formula & space group & case & theory & remark & result & observed \\
\hline
CuHgInTe3 & C2221 & temperature: 300, mass of: Cu, mass: 157.7 & Boltzmann equation in r2SCAN, with Cu's mass set to 157.7 & without scattering by electrons & b-direction κ$_{ph}$ at 300 K from the Peierls–Boltzmann equation at the r²SCAN level, with one element assigned a different atomic mass 1.71 W m-1 K-1; c-axis lattice thermal conductivity at 300 K from the Boltzmann transport equation in r2SCAN with the atomic mass of one element altered 1.68 W m-1 K-1 & - \\
BaTa$_2$O$_6$ & P$\bar{3}$1m, trigonal & - & Boltzmann equation in r2SCAN & - & Wigner coherence term as a fraction of the total lattice thermal conductivity at 300 K (r2SCAN, Boltzmann transport) 8.06 %; max-to-min anisotropy ratio of the phonon thermal conductivity at 300 K from r²SCAN BTE calculations 2.12; κ$_{lat}$ along the lowest-conductivity axis (T = 300 K, BTE, r²SCAN) 1.84 W m-1 K-1; mean fractional phonon linewidth at T = 300 K from r²SCAN Boltzmann transport calculations 2.88 %; directionally averaged lattice thermal conductivity κ$_L$ at 300 K from the r2SCAN phonon BTE 3.22 W m-1 K-1; r²SCAN κ$_l$,avg at T = 300 K and grain size d = 20 nm 2.01 W m-1 K-1 & - \\
CaTh$_4$As$_5$ & Immm, orthorhombic & - & r2SCAN & - & mass per unit volume 8.21 g/cm^3; formation energy ΔE$_{cp}$ relative to the most competing phases 6 meV per atom; cohesive energy 5.63 eV/atom; DOS at E$_F$ 0.42 per eV per atom & - \\
In$_4$S & I4/m, tetragonal & (110) facet & r2SCAN+rVV10 & - & work function φ 3.88 eV & - \\
Sr$_5$Ga$_2$ & C2/c, monoclinic & - & r2SCAN & - & mass per unit volume 3.38 g/cm^3; formation energy ΔE$_{cp}$ relative to the most competing phases 13 meV per atom; cohesive energy 2.38 eV/atom; DOS at E$_F$ 0.53 per eV per atom & - \\
Zn$_3$SeS$_2$ & Cc, monoclinic & (33$\bar{1}$) facet & r2SCAN+rVV10 & - & surface formation energy 0.64 J/m^2 & - \\
CuBSeS & I2$_1$2$_1$2$_1$, orthorhombic & - & DD-RSH-CAM with spin-orbit coupling & - & calculated band gap 2.83 eV & - \\
SrLaAlO$_4$ & Cmcm, orthorhombic & - & HSE06 & - & calculated E$_g$ (direct) 4.67 eV; calculated band-gap energy (incl. SOC) 4.68 eV; mass per unit volume 5.98 g/cm^3; formation energy ΔE$_{cp}$ relative to the most competing phases 10 meV per atom & SrLaAlO4 (tetragonal, I4/mmm): density = 5.93 g/cm³ \\
TiSe3 & P21/m & - & rev-vdW-DF2 & - & mass per unit volume 5.55 g/cm^3; formation energy ΔE$_{cp}$ relative to the most competing phases 8 meV per atom; DOS at E$_F$ 0.25 per eV per atom & - \\
pyrochlore Ho$_2$Sn$_2$O$_7$ & - & - & HSE06 & - & BTE-calculated κ$_{latt}$ in the direction of easiest heat flow at 300 K (DFT-HSE06) 2.77 W m-1 K-1 & - \\
Co$_3$Ni$_7$ & C2/m, monoclinic & (310) facet & r2SCAN & - & surface formation energy 2.45 J/m^2 & - \\
YbAu$_2$ & I4/mmm, tetragonal & - & r2SCAN & - & ΔH$_f$ -0.82 eV/atom & - \\